a-InGaZnO4 cooled at a rate of 3 × 10¹² K/s, O atom (bonded to 1 In, 1 Ga and 1 Zn; 3.66 Å from the defect) at an O vacancy (charge 0; the missing O was bonded to 2 In, 1 Ga and 1 Zn; nearest metals Ga at 1.5 Å, Zn at 1.8 Å, In at 2.0 Å, In at 2.5 Å and Zn at 3.3 Å) by DFT-r2SCAN (remark: such values missed their lab check; a learned potential made the glass; the sign means little, as η is near 1) -> ¹⁷O C_Q 3.16 MHz, η_Q 0.97